First-principles data

## As1 Hf1 in R3m, neutral Hf vacancy (V_Hf) (site 1 of 2), 28-atom cell, Hf-rich
rSCAN results
remark: doubtful: it includes the strain energy of another functional's geometry
formation energy: 2.44 eV

## As2 In4 N1 Sb1 in R3m, neutral In on the As site (In_As) (site 1 of 2), 32-atom cell, from the pure elements
DFT (r2SCAN) results
formation energy: 2.01 eV

## Mg14NbCu in P-6m2, neutral Mg vacancy (next to 2 Cu and 10 Mg), 48-atom cell, from the pure elements
PET-OMat-S (machine-learned potential) results
formation energy: 0.79 eV

## B2 Ga2 O7 Sr1 in Cmcm, neutral O vacancy (V_O) (site 1 of 4), 48-atom cell, from the pure elements
PBEsol+D3(BJ) results
remark: doubtful: it includes the strain energy of another functional's geometry
formation energy: 5.63 eV

## Ti3Rh2In3 in P-62m, neutral In-on-Ti antisite, 24-atom cell, from the pure elements
hybrid DFT (HSE06) results
remark: doubtful: it includes the strain energy of another functional's geometry
formation energy: 1.35 eV

## Pt1 S1 Te1 in C2/m, neutral interstitial O atom (O_i), 36-atom cell, from the pure elements
BEEF-vdW results
remark: doubtful: it includes the strain energy of another functional's geometry
formation energy: -0.56 eV

## Ga1 Mg1 Pd2 in P4/mmm, neutral Mg on the Pd site (Mg_Pd), 32-atom cell, from the pure elements
DFT (r2SCAN) results
formation energy: 1.25 eV

## Al1 C1 Ta1 Ti1 in P-6m2, neutral interstitial Ne atom (Ne_i), 32-atom cell, from the pure elements
SG4 results
remark: doubtful: it includes the strain energy of another functional's geometry
formation energy: 5.32 eV

## As1 Ta3 in P1, neutral interstitial C atom (C_i), 32-atom cell, As-rich
DFT (PBEsol) results
formation energy: 0.61 eV

## Sb1 Sc1 Te1 in I4/mmm, neutral interstitial N atom (N_i), 30-atom cell, from the pure elements
hybrid DFT (HSE06) results
remark: doubtful: it includes the strain energy of another functional's geometry
formation energy: 1.84 eV

## Nb2 S7 Te1 W2 in P1, neutral Nb vacancy (V_Nb) (4-fold site), 24-atom cell, from the pure elements
rVV10 results
formation energy: 3.91 eV

## B2 Ca1 H16 N4 in C2/m, neutral N self-interstitial (N_i), 69-atom cell, from the pure elements
DFT-LDA results
remark: doubtful: it includes the strain energy of another functional's geometry
formation energy: 0.29 eV

## Mo1 N3 W2 in P-6m2, neutral Mo vacancy (V_Mo), 24-atom cell, from the pure elements
PET-MAD-S 1.6 (machine-learned potential) results
formation energy: -1.77 eV

## Ge3 Sn2 in Cm, neutral interstitial O atom (O_i), 30-atom cell, Sn-rich
OFR2 results
remark: doubtful: it includes the strain energy of another functional's geometry
formation energy: -1.73 eV

## Au3 In2 Sb1 in C2/m, neutral interstitial H atom (H_i), 36-atom cell, from the pure elements
PET-OMAD-S (machine-learned potential) results
formation energy: 0.72 eV

## Ca1 Lu2 Po4 in P2/m, neutral Lu vacancy (V_Lu) (site 2 of 2), 28-atom cell, from the pure elements
r2SCAN+SOC results
remark: doubtful: it includes the strain energy of another functional's geometry
formation energy: 3.12 eV

## Ge1 O8 Sc4 in C2/m, neutral O vacancy (V_O) (next to 2 Ge and 1 Sc), 26-atom cell, from the pure elements
SevenNet-l3i5+D3(BJ) (machine-learned potential) results
formation energy: 4.53 eV

## Ga5AlN6 in C222, neutral N vacancy (next to 1 Al and 3 Ga), 24-atom cell, from the pure elements
hybrid DFT (HSE06) results
remark: doubtful: it includes the strain energy of another functional's geometry
formation energy: 4.44 eV

## C1 Cr1 N4 Ti4 in R-3m, neutral interstitial H atom (H_i), 40-atom cell, from the pure elements
DFT (r2SCAN) results
formation energy: 1.65 eV

## Ba3 Fe2 La1 O9 in P-3m1, neutral Ba vacancy (V_Ba) (12-fold site), 30-atom cell, from the pure elements
DFT (PBEsol) results
formation energy: 7.91 eV

## P1 Se1 Y1 Zr1 in R3m, neutral P vacancy (V_P), 28-atom cell, from the pure elements
BLYP results
remark: doubtful: it includes the strain energy of another functional's geometry
formation energy: 3.91 eV

## La2IrRhP2O2 in P-4m2, neutral O vacancy (site 2 of 2), 32-atom cell, from the pure elements
DFT-LDA results
remark: doubtful: it includes the strain energy of another functional's geometry
formation energy: 6.03 eV

## TaSn3S2Se6 in P3m1, neutral Se-on-Sn antisite (site 3 of 3), 48-atom cell, from the pure elements
DFT (r2SCAN) results
remark: doubtful: it includes the strain energy of another functional's geometry
formation energy: 2.17 eV

## Al1 Ca6 Zn1 in C2/m, neutral Zn self-interstitial (Zn_i), 32-atom cell, from the pure elements
PET-OMAD-S (machine-learned potential) results
formation energy: 0.08 eV